Simulation summary

When Sc4In2GaAlN8 in Cm is calculated with r2SCAN+rVV10 (remark: doubtful: it includes the strain energy of another functional's geometry), the energy of mixing from Sc4In3AlN8 and Sc4Ga3AlN8 in the Cm structure is 6.215 meV/atom.